With r2SCAN+rVV10, we obtain for In6Li5Pd4Rh (space group F-43m) a ΔH_f of -0.5 eV/atom. With DFT-r2SCAN, we obtain for Ca2SnTe3 (space group P-3m1) a ΔH_f of -1.3 eV/atom.